Computed values

Ru(0001) (clean surface), reaction HfCp2Cl2 → Hf(C5H5)2Cl* + Cl* (HfCp2Cl2 = dichlorobis(cyclopentadienyl)hafnium), cell footprint 1.01 nm²
functional: RPBE//r²SCAN+rVV10
remark: r2SCAN+rVV10 missed its lab check on barriers; a higher saddle may lie on the way; other bonds change too
transition-state energy (relative to the separated reactants): 1.14 eV
largest barrier from a minimum on the path itself: 0.04 eV

amorphous In-Zn oxide (In:Zn = 1:3), O vacancy holding two H (charge +1; as two H on metals; the missing O was bonded to 4 Zn; nearest metals Zn at 1.7 Å, Zn at 2.0 Å, Zn at 2.5 Å, Zn at 3.2 Å and Zn at 3.5 Å)
functional: hybrid DFT (HSE06)
remark: not checked against measurements; a learned potential made the glass; the structure isn't a minimum in HSE06
energy relative to the mean of the two neighbouring charge states (positive if this form is never stable): 2.54 eV

a single Ru adatom on W(110) with Mg in a quarter of its top layer
functional: transition-state theory on PBEsol with r²SCAN+rVV10's prefactor
remark: not checked against measurements; the added element's arrangement is assumed
rate per path of hopping in the easiest direction (25 °C): 8.2e-24 s⁻¹
rate per path of hopping in the easiest direction (100 °C): 1.2e-16 s⁻¹
rate per path of hopping in the easiest direction (250 °C): 1.8e-08 s⁻¹
rate per path of hopping in the easiest direction (400 °C): 0.00061 s⁻¹

amorphous SiO2 with 4.1 OH per nm², reaction O-H* + WF6 → O-WF5* + HF at a full inhibitor layer of bis(dimethylamino)dimethylsilane (bound by SiMe2(NMe2)2 + H* → SiC4H12N* + C2H7N; 2.1 per nm²), 1.45 nm² cell, gas at 10 Pa
functional: transition-state theory on rev-vdW-DF2//r²SCAN+rVV10
remark: not checked against measurements; one patch of a glass that a learned potential made; the slab has a lower form; with estimated vibrations
Arrhenius activation energy of the reaction from the adsorbed state (400 °C): 1.30 eV
log10 of the rate constant of the reaction from the adsorbed state in s⁻¹ (400 °C): 0.8
log10 of the reverse rate constant in s⁻¹ (400 °C): 7.4
log10 of the reaction probability per collision (400 °C): -13.1